DFT results

According to r2SCAN+D3(BJ), ZrSnSe4 (P2/m) has a ρ of 5.504 g/cm³, a mean NN distance of 2.688 Å, an avg. distance from Sn to its 6 NNs of 2.716 Å and an avg. distance from Zr to its 6 NNs of 2.704 Å. At the PBEsol level, RbNaAsH (P3m1) shows an electron effective mass m* of 0.20 m₀. At the r2SCAN+rVV10 level, Ti4GePN2 (P-6m2) (on the lattice of V4GePN2) shows a density of states N(E) averaged over approximately E_F ± 0.2 eV of 0.390 states/eV per atom. According to HSE06, Pd2InHf (P4/mmm) has a density of states N(E) averaged over approximately E_F ± 0.2 eV of 0.344 states/eV per atom and a Fermi-surface average of v_F of 5.403 10⁵ m/s.